Calculated properties

- tetragonal Sc<sub>3</sub>Ag<sub>2</sub>Zn (P4/mmm): MACE-MPA-0 (machine-learned potential) Voigt–Reuss–Hill shear modulus 34.26 GPa, Young's modulus E in the Hill approximation 88.05 GPa, second-order elastic constant C<sub>11</sub> 92.23 GPa, second-order elastic constant C<sub>12</sub> 54.15 GPa, second-order elastic constant C<sub>13</sub> 56.05 GPa, second-order elastic constant C<sub>33</sub> 98.51 GPa
- Ir5CuAl4 (P4/mmm): PET-OMat-S (machine-learned potential) Voigt–Reuss–Hill shear modulus 115.0 GPa, Young's modulus E in the Hill approximation 294.4 GPa, second-order elastic constant C<sub>11</sub> 360.7 GPa, second-order elastic constant C<sub>12</sub> 159.5 GPa, second-order elastic constant C<sub>13</sub> 154.4 GPa, second-order elastic constant C<sub>33</sub> 350.3 GPa
- hexagonal SrO (P6<sub>3</sub>mc): r2SCAN+D3(BJ)-ATM frequency of the lowest Γ-point optical mode (negative values denote imaginary frequencies) 47.33 1/cm, relative permittivity ε<sub>r</sub> (electronic contribution, averaged over directions) 3.142, polarization-averaged long-wavelength refractive index 1.773, optical anisotropy Δn (n<sub>e</sub> − n<sub>o</sub>) 0.014 [experimental value: SrO (Fm-3m): electronic permittivity = 3.3 (square of refractive index), refractive index = 1.87 (average index)]
- Pb2SiGe3 (P3m1): LDA E<sub>f</sub> 0.23 eV per atom
- vacancy-ordered double perovskite Rb<sub>2</sub>SnCl<sub>6</sub> (Fm-3m), [001] axis strained uniaxially by -1%: r2SCAN ρ 3.175 g cm⁻³, mean nearest-neighbour (NN) spacing 2.701 angstrom, minimum first-shell coordination distance d<sub>min</sub> of Sn 2.444 angstrom, longest Sn–neighbour distance in the first coordination sphere 2.450 angstrom, avg. transverse strain ε<sub>T</sub> 0.328 %
- trigonal HfTi<sub>2</sub>Ga<sub>3</sub> (P-3m1): PBEsol bulk modulus B 117 GPa
- Sr2MnHgO2Se2 (Cm): r2SCAN+rVV10 (remark: doubtful) harmonic average of the effective mass of holes over crystal directions 3.534 mₑ
- tetragonal AlPO<sub>4</sub> (I-4): MN12-SX theoretical minimum direct band gap 7.237 eV
- ZrZnCu4 (F-43m): PET-OMat-S (machine-learned potential) longitudinal acoustic velocity (polycrystalline average) 4.892 km s⁻¹, isotropic aggregate V<sub>S</sub> 2.533 km s⁻¹, Debye temperature from elastic constants 351.2 K
- trigonal Hf<sub>2</sub>PtS<sub>5</sub>Se (P3m1), [1-100] axis strained uniaxially by -1%: HSE06+D3(BJ) frequency of the lowest Γ-point optical mode (negative values denote imaginary frequencies) 26.99 1/cm
- SbAsN6 (R3), +1% uniaxial strain along [11-20]: r2SCAN (remark: without LO-TO splitting) highest phonon wavenumber at q = 0 (without LO–TO splitting) 893 1/cm
- monoclinic Cs<sub>3</sub>Bi<sub>3</sub>Te<sub>2</sub>SSe<sub>3</sub> (Cm): PBEsol (remark: doubtful) static dielectric constant κ 32.8
- tetragonal CaCuO<sub>2</sub> (P4/mmm), [110] axis strained uniaxially by -0.75%: PBEsol frequency of the lowest Γ-point optical mode (negative values denote imaginary frequencies) 113.4 1/cm
- Y2ScRh3Ni3In3 (Imm2), +0.5% biaxial strain in the (010) plane: r2SCAN+rVV10 volume per atom 16.9 Å³/atom
- rhombohedral PdSnF<sub>6</sub> (R-3), +1.5% (0001) biaxial strain, out-of-plane dimension fixed: r2SCAN frequency of the lowest Γ-point optical mode (negative values denote imaginary frequencies) -33.99 1/cm
- PbCdSn2Se4 (C2/m): r2SCAN (remark: without LO-TO splitting) highest phonon wavenumber at q = 0 (without LO–TO splitting) 153 1/cm
- orthorhombic SrSnO<sub>3</sub> (Cmcm): HSE06 frequency of the lowest Γ-point optical mode (negative values denote imaginary frequencies) 92.93 1/cm
- tetragonal V<sub>3</sub>Cu<sub>2</sub> (I4/mmm), external pressure of 6 GPa: r2SCAN lattice constant a 2.981 angstrom, length of lattice vector c 13.70 angstrom, ρ 7.636 g cm⁻³, mean nearest-neighbour (NN) spacing 2.492 angstrom, minimum first-shell coordination distance d<sub>min</sub> of V 2.518 angstrom, longest V–neighbour distance in the first coordination sphere 2.981 angstrom
- Ag2GaBTe3Se (P1): PBEsol mean Te NN distance 2.283 angstrom
- orthorhombic Pb<sub>2</sub>OFI (Cmme): MS1 theoretical band-gap energy 2.53 eV
- AgAuS2 (C2/m), +2% uniaxial strain along [100], other dimensions held: r2SCAN+D3(BJ) (remark: without LO-TO splitting) highest phonon wavenumber at q = 0 (without LO–TO splitting) 329 1/cm
- hexagonal Ti<sub>6</sub>AgTe<sub>2</sub> (P-62m): PET-OMAD-S (machine-learned potential) second-order elastic constant C<sub>44</sub> 52.73 GPa, ν<sub>H</sub> 0.337, longitudinal acoustic velocity (polycrystalline average) 5.194 km s⁻¹, isotropic aggregate V<sub>S</sub> 2.574 km s⁻¹, Debye temperature from elastic constants 329.0 K
- InGa3P2Sb2 (Pm), -4.5% uniaxial strain along [100], other dimensions held: HSE06 strain energy 23.10 meV per atom, σ<sub>uniaxial</sub> (tensile > 0) -6.615 GPa
- trigonal Hf<sub>4</sub>In<sub>2</sub>CO (P-3m1): r2SCAN volume per atom 17.2 Å³/atom
- orthorhombic GeSi<sub>4</sub> (Imma): PBEsol (remark: without LO-TO splitting) highest phonon wavenumber at q = 0 (without LO–TO splitting) 499 1/cm
- Sn3Si2Ge (Imm2), -1.5% biaxial strain in the (001) plane, other dimensions held: LDA frequency of the lowest Γ-point optical mode (negative values denote imaginary frequencies) 61.56 1/cm
- LiIn3As2Te2 (P-4m2): PBEsol bulk modulus B 37 GPa
- Ta3In (Pm-3n): LDA (remark: doubtful: it includes the strain energy of another functional's geometry) E<sub>f</sub> 0.11 eV per atom
- orthorhombic CaO<sub>2</sub> (Cmcm): HSE06 (remark: without LO-TO splitting) highest phonon wavenumber at q = 0 (without LO–TO splitting) 946 1/cm
- tetragonal La<sub>4</sub>SnSe<sub>3</sub> (I4/mmm): HSE06 E<sub>f</sub> -1.91 eV per atom
- trigonal TaSn<sub>3</sub>S<sub>4</sub>Se<sub>4</sub> (P3m1): LDA (remark: doubtful: it includes the strain energy of another functional's geometry) E<sub>f</sub> -0.29 eV per atom
- rhombohedral Pt<sub>2</sub>NiAl<sub>3</sub> (R3m), +1% isotropic strain within the (11-20) plane: r2SCAN out-of-plane strain ε<sub>⊥</sub> for the (11-20) orientation -1.617 %